Mg-on-Ga substitution close to the Al2O3/GaN(0001) heterointerface, 3.5 Å into the GaN from its (0001) gallium-face interface with Al2O3 (interface 1); HISS (remark: one site in one model; shallow levels aren't counted); stable charge state at the VBM of GaN 1 e; stable charge state at the CBM of GaN -1 e
amorphous oxide with a metal composition of In:Ga:Zn = 2:1:3, O atom (neighbours Ga at 1.89 Å (which has 5 O), Zn at 1.96 Å (4 O), Zn at 2.02 Å (4 O)), quenched sample no. 1, free of defects, convolved with a 1 eV broadening function, energies calibrated on the observed peak of ZnO; LAK with a full core hole on r2SCAN geometries (remark: not checked against measurements; a learned potential made the glass); maximum cross-section σ_max of the 1st of 3 O K-edge absorption peaks 1.22 Mb; O K-edge absorption cross section at the 2nd of 3 peaks 0.88 Mb; O K-edge XANES peak cross-section (peak 3 of 3) 0.40 Mb
SiO2 on Si0.75Ge0.25(110) strained to Si, Si dangling bond (backed by three Si, a centre of the Pb family) near the interface, 0.9 Å into the Si0.75Ge0.25 from interface 1, total charge 0, reaction: Si• + NH3 → Si-NH2 + H; HSE06 hybrid DFT (remark: one path at one site in one model; the bonds that change differ from those named; the released atom ends up bonded, not free; the products have a lower arrangement; not checked against measurements); Ea,rev 0.21 eV
monoclinic HfO2(-111) slab with a hydroxylated surface, OH densities 2.3 per nm² (terminal) and 2.3 per nm² (bridging), etch step HCl(g) → Cl (on 1 Hf) + H (on 1 O), with the surface's H-O formed, and O-H parted (HCl splitting its H-Cl bond, starting over Hf and O), simulation cell with a 1.31 nm² cross-section parallel to the surface; r2SCAN+rVV10 (remark: not checked against measurements; no saddle was found; the barrier from the intact adsorbed state is unknown); Ea from the initial state of the path 0.00 eV